Computed values

- the gas-phase protolysis Mo(CH3O)2Cl3 + CH3OH → Mo(CH3O)3Cl2 + HCl: transition-state theory with Eckart tunneling on PBE0-D3(BJ)//ωB97X-D3(BJ) (remark: the same calculation in ωB97M-V missed its lab check on rates; overstated, as the saddle lies below the reactants) log₁₀ of the rate coefficient in cm³ molecule⁻¹ s⁻¹ at 100 °C in the high-pressure limit -13.5, log₁₀ of the rate coefficient in cm³ molecule⁻¹ s⁻¹ at 200 °C in the high-pressure limit -13.8, log₁₀ of the rate coefficient in cm³ molecule⁻¹ s⁻¹ at 300 °C in the high-pressure limit -14.0, log₁₀ of the rate coefficient in cm³ molecule⁻¹ s⁻¹ at 400 °C in the high-pressure limit -14.0
- 4H-silicon carbide, Si–Mg defect pair (SiC–MgSi), on the hexagonal site of Si and the quasi-cubic site of C, net spin 2 μB at charge +2 and 1 μB at charge +1, in a metastable form at charge +2: HSE06 + one-dimensional multiphonon theory (remark: it has rearranged away from the named sites; one charge is never the lowest (negative U); depends on where the coupling is taken; such values missed their lab check badly, and real capture can be far faster) direct nonradiative multiphonon hole capture cross section at T = 300 K, initial charge state +1 1e-17 cm², direct nonradiative multiphonon hole capture cross section at T = 150 K, initial charge state +1 1.6e-18 cm², direct nonradiative multiphonon hole capture cross section at T = 450 K, initial charge state +1 2.6e-17 cm², nonradiative hole capture coefficient at 300 K, direct multiphonon emission, for a centre initially in charge state +1 9.5e-11 cm³/s, activation energy of the hole capture cross section near 300 K for charge state +1 0.06 eV
- fluorinated monoclinic HfO2(-111) surface at a F coverage of 18.3 nm⁻², ligand transfer F* + AlCl(CH3)2 → Cl* + AlF(CH3)2, which hands Cl to a top Hf atom (originally bonded to 5 F and 3 O; already with 1 Cl in place of as many F), 1.31 nm² cell: rev-vdW-DF2//r2SCAN+rVV10 (remark: not checked against measurements; the ligand ends on another atom; the starting surface has a lower form; the surface is metastable, as it has a lower form) ΔEr from the lowest-energy bound state found to the separated products 1.64 eV
- O transfer to the surface (WOF* → WF* + O*) on the Si-terminated (112) slab of tetragonal WSi2 with a preadsorbed F layer of 9.6 atoms nm⁻², 1.24 nm² cell: harmonic transition-state theory on r2SCAN+rVV10//rev-vdW-DF2 (remark: the same calculation in rev-vdW-DF2 missed its lab check on clean surfaces' barriers; the surface itself rearranges; the layer rearranges into a higher form than its reference, and a lower one may exist; the barrier may be too high, as the path starts above the reactants' lowest state; may include a further rebuilding of the surface) log10 of the forward rate constant in s⁻¹ at 200 °C -4.2, log10 of the forward rate constant in s⁻¹ at 300 °C -1.2, log10 of the forward rate constant in s⁻¹ at 400 °C 1.0
- H2O adsorbed on F-precovered Mo(321) with 10.8 F atoms per nm², 1.11 nm² cell: optB88-vdW//rev-vdW-DF2 (remark: the same calculation in rev-vdW-DF2 missed its lab check on clean surfaces; it binds differently on the clean surface) adsorption energy penalty vs. the clean surface (positive = weaker binding) 0.36 eV
- α-quartz SiO2 (P3221), C on O's site next to interstitial Cu, charge +2, spin 1/2, about C1 symmetry, nucleus: O with 2 Si at 1.69 to 1.70 Å and 1 Cu at 1.89 Å, 3.24 Å from the atom with the most spin: HSE06 hybrid DFT (remark: may be spin-contaminated) principal component of A(¹⁷O) with the smallest absolute value 11.9 MHz, ¹⁷O principal hyperfine coupling constant (middle by magnitude) 13.1 MHz, ¹⁷O A-tensor eigenvalue of largest magnitude 27.4 MHz, core contribution to the ¹⁷O Fermi contact term -3.04 MHz
- reaction in which peracetic acid oxidizes the Si–Ge bond of the SiGe model cluster Si(OH)3–Ge(GeH3)3 in water, 3 further explicit waters, etchant at 1 mol/L, multistep oxidation: ωB97M-V/C-PCM//B3LYP-D4 (remark: this method missed its lab check; the change with temperature is unreliable; ωB97M-V's barriers for Ge and SiGe are far above those from measured etch rates) log10 of the reaction rate per bond in 1/s from the Eyring equation at 80 °C with 1 M etchant -2.7
- decomposition of Al(CH3)2Cl* to Al(CH3)2* + Cl* on the Al/Sc termination of Al3Sc(111) in the presence of preadsorbed aluminum (16.4 atoms/nm²), 1.16 nm² cell: harmonic transition-state theory on RPBE//rev-vdW-DF2 (remark: the surface itself rearranges; an adsorbed state may be short-lived; may be too fast, as any rise to the separated fragments isn't counted) log10 of the forward rate constant in s⁻¹ at 200 °C 7.3, log10 of the forward rate constant in s⁻¹ at 300 °C 8.3, log10 of the forward rate constant in s⁻¹ at 400 °C 9.0